[PBEsol on HSE06 geometries] rutile TiO2 [No. 136], Os_Ti center, charge +2, spin 1, about C2h symmetry, nucleus: Ti with 6 O at 1.90 to 2.10 Å, 3.65 Å from the atom with the most spin, mean of 2 alike (remark: not checked against measurements; the sign means little, as η is near 1): quadrupole coupling constant eQV_zz/h for titanium-47 = -20.0 MHz
[DD-PBE0 on HSE06 geometries] 4H-SiC, (N_C–Ti_Si) defect complex, 4H polytype, charge 0, spin 1/2, on the hexagonal site of C and the quasi-cubic site of Si, about Cs symmetry, nucleus: Ti with 3 C at 2.01 to 2.13 Å and 1 N at 2.11 Å, part of the defect and with the most spin (remark: not checked against measurements): quadrupole coupling constant eQV_zz/h for titanium-47 = -28.6 MHz
[r2SCAN on HSE06 geometries] tetragonal TiSrO3 [No. 140], Mn_Ti center, charge -1, spin 2, about C1 symmetry, nucleus: Ti with 6 O at 1.80 to 2.05 Å, 3.89 Å from the atom with the most spin (remark: not checked against measurements; some of the distortion may be the host's own): quadrupole coupling constant eQV_zz/h for titanium-47 = -20.8 MHz
[DD-PBE0 on HSE06 geometries] HfO2 [Pca21], Al on Hf's site next to Ti on Hf's site, charge 0, spin 1/2, about C1 symmetry, nucleus: Ti with 7 O at 1.84 to 2.70 Å, part of the defect, 2.7 Å from the atom with the most spin (remark: not checked against measurements; a lower, rearranged state exists; the electron may be partly the host's own): quadrupole coupling constant eQV_zz/h for titanium-47 = 45.5 MHz